When VFe4Rh (space group Cmmm) is calculated with r2SCAN meta-GGA, the saturation magnetic polarisation Js is 1.47 T and the spin polarization at EF is -21 %.
When La11In6Si4 (space group I4/mmm) is calculated with r2SCAN meta-GGA, the saturation magnetic polarisation Js is 0.022 T and the spin polarization at EF is -23 %.
When Ce3GaS6 (space group Cmc21) is calculated with r2SCAN meta-GGA, the saturation magnetic polarisation Js is 0.14 T.
When CdPaCl6 (space group R-3) is calculated with r2SCAN+rVV10, the saturation magnetic polarisation Js is 0.054 T.
When Ca2LaMn2O7 (space group I4/mmm) is calculated with r2SCAN+U, the saturation magnetic polarisation Js is 0.58 T and the spin polarization at EF is 100 %.
When Cr2(PO4)3 (space group P21/c) is calculated with r2SCAN+U, the saturation magnetic polarisation Js is 0.18 T and the spin polarization at EF is 100 %.
When Mn5W(PO4)6 (space group P1) is calculated with r2SCAN+U, the saturation magnetic polarisation Js is 0.077 T.
When Na2TlTiBr6 (space group P1) is calculated with r2SCAN+U+rVV10, the saturation magnetic polarisation Js is 0.038 T.
We ran r2SCAN meta-GGA on CePuO4 (space group R-3m) and found that its saturation magnetic polarisation Js is 0.59 T.
When NiC4O4·6H2O (space group P21/c) is calculated with r2SCAN+U+rVV10, the saturation magnetic polarisation Js is 0.10 T.
We ran r2SCAN meta-GGA on V7Ru (space group Im-3m) and found that its saturation magnetic polarisation Js is 0.14 T and its spin polarization at EF is -17 %.
When ZrVFe (space group Imma) is calculated with r2SCAN meta-GGA, the saturation magnetic polarisation Js is 0.11 T and the spin polarization at EF is 22 %.
We ran r2SCAN meta-GGA on EuRu2GeAs (space group I4mm) and found that its saturation magnetic polarisation Js is 0.86 T and its spin polarization at EF is 42 %.
We ran r2SCAN meta-GGA on LiAcPu2N4 (space group Cmcm) and found that its saturation magnetic polarisation Js is 0.79 T and its spin polarization at EF is 100 %.
When Ba3EuBr8 (space group I4/mmm) is calculated with r2SCAN+rVV10, the saturation magnetic polarisation Js is 0.19 T.
When KBiVBr6 (space group P-31c) is calculated with r2SCAN+U+rVV10, the saturation magnetic polarisation Js is 0.12 T.